Computed values

| Crystal | Symmetry | Case | Functional | Remark | Vacancy–solute binding energy, positive for attraction [eV] |
|---|---|---|---|---|---|
| niobium disilicide | P6₂22 | Cd diffusing by the vacancy mechanism, substitutional on the Si site, paired with V_Si | r2SCAN | not checked against measurements | 0.25 |
| NbAl3 | I4/mmm | Fe migration by the vacancy mechanism, on Al's site, paired with a vacancy of Al | PBEsol on r2SCAN geometries | not checked against measurements | 0.01 |
| tungsten carbide | P6̄m2 | La diffusing by the vacancy mechanism, substitutional on the W site, paired with V_W | PBEsol on r2SCAN geometries | not checked against measurements; may not be converged with the cell's size | 2.56 |
| ruthenium aluminide | Pm3̄m | W diffusing by the vacancy mechanism, initial configuration W on Ru site plus V(Ru), ground-state pair has W shifted to the Al site | r2SCAN | not checked against measurements; the host rearranges differently round the pair and the lone vacancy | 0.89 |
| VN | P-6m2 | Al migration by the vacancy mechanism, starting from Al on N's site and a vacancy of N, whose lowest pair has Al moved to V's site | PBEsol on r2SCAN geometries | not checked against measurements; a structure wasn't relaxed in its final electronic state; the host rearranges differently round the pair and the lone vacancy | 0.73 |
| Mo₃Al | Pm3̄n | Pt diffusing by the vacancy mechanism, substitutional on the Mo site, paired with V_Mo | PBEsol on r2SCAN geometries | not checked against measurements | 1.00 |
| ruthenium monosilicide | Pm3̄m | Mn diffusing by the vacancy mechanism, substitutional on the Si site, paired with V_Si | PBEsol on r2SCAN geometries | not checked against measurements; may not be converged with the cell's size | -0.09 |
| RuTi | Pm-3m | Mg migration by the vacancy mechanism, on Ti's site, paired with a vacancy of Ti | optB86b-vdW on r2SCAN geometries | not checked against measurements; may not be converged with the cell's size | -0.35 |
| molybdenum mononitride | Pnma | In diffusing by the vacancy mechanism, on the Mo site, paired with a V_Mo, axes b < c < a | r2SCAN | not checked against measurements; the perfect host can distort, which makes this less sure; a structure wasn't relaxed in its final electronic state | 1.00 |
| rhodium aluminide | Pm3̄m | Sn diffusing by the vacancy mechanism, initial configuration Sn on Rh site plus V(Rh), ground-state pair has Sn shifted to the Al site | optB86b-vdW on r2SCAN geometries | not checked against measurements; may not be converged with the cell's size; the host rearranges differently round the pair and the lone vacancy | 0.44 |
| Nb4N3 | I4/mmm | Ta migration by the vacancy mechanism, on Nb's site, paired with a vacancy of Nb | optB86b-vdW on r2SCAN geometries | not checked against measurements | 0.08 |
| molybdenum monocarbide | P6̄m2 | Mn diffusing by the vacancy mechanism, substitutional on the Mo site, paired with V_Mo | RPBE on r2SCAN geometries | not checked against measurements | 0.10 |
| PtAl2 | Fm-3m | Sn migration by the vacancy mechanism, on Al's site, paired with a vacancy of Al | PBEsol on r2SCAN geometries | not checked against measurements | 0.24 |
| hafnium carbide | Fm3̄m | Sc diffusing by the vacancy mechanism, substitutional on the Hf site, paired with V_Hf | PBEsol on r2SCAN geometries | not checked against measurements | 0.58 |
| Ru₂Al₃ | I4/mmm | Fe diffusing by the vacancy mechanism, substitutional on the Ru site, paired with V_Ru | PBEsol on r2SCAN geometries | not checked against measurements | 0.19 |
| vanadium aluminum carbide | P6₃/mmc | Pt diffusing by the vacancy mechanism, substitutional on the Al site, paired with V_Al | r2SCAN | not checked against measurements | 0.00 |
| TiC | Fm-3m | Na migration by the vacancy mechanism, on Ti's site, paired with a vacancy of Ti | r2SCAN | not checked against measurements | 2.30 |
| IrSi | Pnma | Fe migration by the vacancy mechanism, on Ir's site, paired with a vacancy of Ir, axes b < a < c | r2SCAN | not checked against measurements | 0.03 |
| dimolybdenum carbide | Pbcn | Zr diffusing by the vacancy mechanism, replacing molybdenum, paired with a molybdenum vacancy, with a < c < b | r2SCAN | not checked against measurements | 0.06 |
| titanium nitride | Fm3̄m | Bi diffusing by the vacancy mechanism, substitutional on the N site, paired with V_N | optB86b-vdW on r2SCAN geometries | not checked against measurements | 0.26 |
| ZrSi2 | Cmcm | Mn migration by the vacancy mechanism, on Zr's site, paired with a vacancy of Zr, axes c < a < b | RPBE on r2SCAN geometries | not checked against measurements | 0.04 |
| tantalum carbide | Fm3̄m | In diffusing by the vacancy mechanism, substitutional on the C site, paired with V_C | PBEsol on r2SCAN geometries | not checked against measurements | 0.15 |
| tantalum nitride | P6̄m2 | Cd diffusing by the vacancy mechanism, substitutional on the Ta site, paired with V_Ta | r2SCAN | not checked against measurements | 0.90 |
| Ti₂AlN | P6₃/mmc | Rh diffusing by the vacancy mechanism, substitutional on the Al site, paired with V_Al | r2SCAN | not checked against measurements | 0.03 |
| Ni₂Al₃ | P3̄m1 | Mo diffusing by the vacancy mechanism, substitutional on the Al site, paired with V_Al | RPBE on r2SCAN geometries | not checked against measurements | 0.05 |
| palladium silicide | P6̄2m | Au diffusing by the vacancy mechanism, substitutional on the Pd site, paired with V_Pd | optB86b-vdW on r2SCAN geometries | not checked against measurements | 0.07 |
| rhodium silicide | Pnma | Ge diffusing by the vacancy mechanism, replacing silicon, paired with a silicon vacancy, b the shortest and c the longest axis | RPBE on r2SCAN geometries | not checked against measurements | 0.10 |
| ScAl | Pm3̄m | Ga diffusing by the vacancy mechanism, substitutional on the Al site, paired with V_Al | r2SCAN | not checked against measurements | 0.11 |
| niobium nitride | P6̄m2 | Bi diffusing by the vacancy mechanism, substitutional on the Nb site, paired with V_Nb | optB86b-vdW on r2SCAN geometries | not checked against measurements | 0.62 |
| OsAl | Pm3̄m | Pd diffusing by the vacancy mechanism, substitutional on the Os site, paired with V_Os | RPBE on r2SCAN geometries | not checked against measurements | 0.21 |
| hafnium nitride | Fm3̄m | Be diffusing by the vacancy mechanism, substitutional on the N site, paired with V_N | PBEsol on r2SCAN geometries | not checked against measurements | 0.25 |
| nickel monosilicide | Pnma | Os diffusing by the vacancy mechanism, replacing nickel, paired with a nickel vacancy, b the shortest and c the longest axis | PBEsol on r2SCAN geometries | not checked against measurements | 0.14 |